1. α-cristobalite SiO2(101) with 4.9 Q³ silanols/nm², surface O atom (bonded to Si, and to Mo of the adsorbate; 0.4 Å below the adsorbate-free surface's top heavy atom) beside the adsorbed product of the step O-H* + MoCl5 → O-MoCl4* + HCl, adsorbed at a surface density of 0.61 × 10¹⁴ per cm²: PBEsol ΔSCF on r²SCAN+rVV10 geometries (remark: its lab check passed, but had no case like this; the product may have lower forms) core-level O 1s binding energy (from the vacuum level of the adsorbate-free surface, calibrated to one measured line) 538.55 eV, core-level O 1s binding-energy shift (relative to the substrate's own line) 0.61 eV
2. hydroxylated α-Al2O3(0001) (15.3 bridging OH/nm²), surface O atom (bonded to H and 2 Al, and to Si of the adsorbate; donating 2 H bonds to O; 0.1 Å above the adsorbate-free surface's top heavy atom; one of 2 alike) beside the adsorbed product of the step O-H* + Si2Cl6 → O-Si(SiCl3)Cl2* + HCl (SiCl3 = trichlorosilyl), adsorbed at a surface density of 0.73 × 10¹⁴ per cm²: r²SCAN ΔSCF on r²SCAN+rVV10 geometries (remark: its lab check passed, but had no case like this; the product may have lower forms) core-level O 1s binding energy (from the vacuum level of the adsorbate-free surface, calibrated to one measured line) 536.38 eV, core-level O 1s binding-energy shift (relative to the substrate's own line) 2.14 eV, initial-state part of the O 1s shift (relative to the substrate's own line) 1.80 eV, final-state (screening) part of the O 1s shift (relative to the substrate's own line) 0.34 eV
3. a-HfO2 (6.7 OH/nm²), surface O atom (bonded to H and Hf, and to Ga of the adsorbate; donating an H bond to O; 1.3 Å below the adsorbate-free surface's top heavy atom) beside intact adsorbed GaMe3, adsorbed at a surface density of 0.84 × 10¹⁴ per cm²: r²SCAN ΔSCF on r²SCAN+rVV10 geometries (remark: its lab check passed, but had no case like this; one small patch, and a learned potential made the glass) core-level O 1s binding energy (from the vacuum level of the adsorbate-free surface, calibrated to one measured line) 535.57 eV, core-level O 1s binding-energy shift (relative to the substrate's own line) 1.22 eV, initial-state part of the O 1s shift (relative to the substrate's own line) 0.40 eV, final-state (screening) part of the O 1s shift (relative to the substrate's own line) 0.82 eV